Computed values

| compound | symmetry | case | theory | remark | result |
|---|---|---|---|---|---|
| scandium titanium oxide (Sc4TiO4) | I4/m, tetragonal | - | OFR2 | doubtful: it includes the strain energy of another functional's geometry | formation enthalpy -2.62 eV per atom |
| Cu2InBS4 | I-4 | - | PET-OMAD-S (machine-learned potential) | - | formation enthalpy -0.44 eV per atom |
| magnesium europium arsenide (Mg2EuAs2) | P-3m1, trigonal | (0001) in-plane biaxial strain of -0.5% | PBEsol+D3(BJ)+U | - | magnetic moment 1.40 μ_B/atom |
| hafnium nitride (Hf3N) | P6_322, hexagonal | - | vdW-DF-C09 | - | atomic volume 17.1 Å³/atom |
| MgSnO3 (magnesium metastannate) | P2_1/m, monoclinic | -2.4% uniaxial strain parallel to [010] | LDA | - | minimum optical phonon frequency ω_min at the Γ point (imaginary modes negative) 94.74 cm⁻¹ |
| zirconium hafnium nitride (Zr2HfN) | P6_3/mmc, hexagonal | - | HSE | - | calculated band gap 0.00 eV |
| C2 Hf1 Mo3 N2 | P-3m1, trigonal | - | GGA-PBEsol | - | minimum optical phonon frequency ω_min at the Γ point (imaginary modes negative) 112.1 cm⁻¹ |
| lanthanum osmium silicide (LaOsSi3) | I4mm, tetragonal | - | MACE-MPA-0 (machine-learned potential) | - | formation enthalpy -0.67 eV per atom |
| sodium calcium antimonide (NaCaSb) | F-43m, cubic | - | mBEEF | - | calculated band gap 2.17 eV |
| Bi2Te2O7 | C2/m | +1% uniaxial strain along [100] | GGA-PBEsol | - | minimum optical phonon frequency ω_min at the Γ point (imaginary modes negative) -70.72 cm⁻¹; average ε_∞ 5.492; directionally averaged long-wavelength refractive index 2.343 |
| Cu7Al intermetallic | P-6m2, hexagonal | keeping the Zn7Al lattice | HISS+SOC | - | calculated band gap 0.00 eV |
| barium strontium hafnium oxide (BaSr2Hf3O9) | P4/mmm, tetragonal | - | GGA-PBEsol | - | bulk modulus 170 GPa |